Calculated properties

compound	system	method	remark	net Bader charge of the molybdenum atom in the ground state [e]	Mo Bader charge (core-hole state, incl. hole charge) [e]	spread of the Mo 3d5/2 initial-state shifts across like atoms (highest minus lowest) [eV]
clean Mo(110)	surface Mo atom (bonded to 10 Mo, and to O of the adsorbate; 0.1 Å above the adsorbate-free surface's top heavy atom; one of 4 alike) beside reacted Si(nPr)(OMe)3 (split into C5H13O2Si (on Mo) and CH3O (on Mo)), adsorbed at a surface density of 0.65 × 10¹⁴ per cm²	r²SCAN on r²SCAN+rVV10 geometries	other products may be lower	0.11	-0.31	0.17